compound, case, functional, remark, mean initial-state ΔE_B(O 1s) relative to the same atoms with no defect [eV]
underdense amorphous InGaZnO4 of density 4.75 g/cm³, "8 O atoms (those within 4 Å of the defect) at an O vacancy (charge 0; the missing O was bonded to 2 In and 1 Ga; nearest metals Ga at 1.6 Å, In at 1.8 Å, In at 2.4 Å, Ga at 3.4 Å and In at 3.6 Å)", DFT-r2SCAN, not checked against measurements; a learned potential made the glass, 0.06